Computed values

At the DFT-PBEsol level, MnPd4Sc5 (space group P4/mmm) (spins alternating (001) planes) shows an electronic DOS in a window of about ±0.4 eV centered on the Fermi energy of 0.810 states/eV per atom.
At the DFT-r2SCAN level, AuCuIn (space group P-6m2) shows an electronic DOS in a window of about ±0.4 eV centered on the Fermi energy of 0.247 states/eV per atom.
According to PBEsol+SOC, GeMn3Sn2 (space group P6/mmm) (no spin) has an electronic DOS in a window of about ±0.4 eV centered on the Fermi energy of 1.681 states/eV per atom.
According to r2SCAN+rVV10, AsGa5N7Sb3 (space group P3m1) (on the lattice of Ga5Al3N7As) has an electronic DOS in a window of about ±0.4 eV centered on the Fermi energy of 0.148 states/eV per atom.
According to DFT-PBEsol, Co2Cu5Ni5 (space group C2/m) (+1.5% biaxial strain in the (001) plane) (remark: doubtful: the average over energy may be far from the value at the Fermi level itself, and can even change the other way) has an electronic DOS in a window of about ±0.4 eV centered on the Fermi energy of 1.113 states/eV per atom.
According to HSE06+D3(BJ), S3SeSn4Te4 (space group Cm) has an electronic DOS in a window of about ±0.4 eV centered on the Fermi energy of 0.099 states/eV per atom.
According to DFT-r2SCAN, FePTa4 (space group P4/mcc) (+1.2% biaxial strain in the (001) plane) has an electronic DOS in a window of about ±0.4 eV centered on the Fermi energy of 0.763 states/eV per atom, a strain energy per atom of 6.030 meV/atom and an average in-plane stress (tensile positive) of 4.994 GPa.
At the DFT-PBEsol level, Fe3Ni6PdPt2 (space group Pmm2) (at 10 GPa) shows an electronic DOS in a window of about ±0.4 eV centered on the Fermi energy of 0.933 states/eV per atom, a spin polarization ratio near the Fermi energy of -55.82 % and a highest spin magnetic moment among all atomic sites of 3.014 μB.
According to DFT-r2SCAN, Ag3AuCu16Hf4 (space group P-43m) (at 1.5 GPa) has an electronic DOS in a window of about ±0.4 eV centered on the Fermi energy of 0.415 states/eV per atom.
At the DFT-PBEsol level, CoGeSi (space group Pnma) shows an electronic DOS in a window of about ±0.4 eV centered on the Fermi energy of 0.586 states/eV per atom.
At the DFT-r2SCAN level, Ti2NbCu6Al3 (space group P4/mmm) shows an electronic DOS in a window of about ±0.4 eV centered on the Fermi energy of 0.471 states/eV per atom, a spin polarization ratio near the Fermi energy of 11.59 % and a highest spin magnetic moment among all atomic sites of 0.759 μB.
At the rev-vdW-DF2 level, HfZr2PtTe8 (space group P2/m) shows an electronic DOS in a window of about ±0.4 eV centered on the Fermi energy of 0.361 states/eV per atom.
At the r2SCAN+SOC level, MgPt4ZnZr2 (space group R-3m) (R-3m order with 50% unlike pairs) shows an electronic DOS in a window of about ±0.4 eV centered on the Fermi energy of 0.448 states/eV per atom.
According to rev-vdW-DF2, MoS4Sn (space group Pmmn) has an electronic DOS in a window of about ±0.4 eV centered on the Fermi energy of 0.426 states/eV per atom.
According to BLYP, Ba2CoCuN2 (space group Pmmm) (on the lattice of Ca2CoCuN2) has an electronic DOS in a window of about ±0.4 eV centered on the Fermi energy of 0.540 states/eV per atom.
At the MS1 level, GaHf3MnSb2Zr2 (space group Amm2) (spins ferromagnetic) shows an electronic DOS in a window of about ±0.4 eV centered on the Fermi energy of 0.566 states/eV per atom, a spin polarization ratio near the Fermi energy of 8.02 % and a highest spin magnetic moment among all atomic sites of 4.026 μB.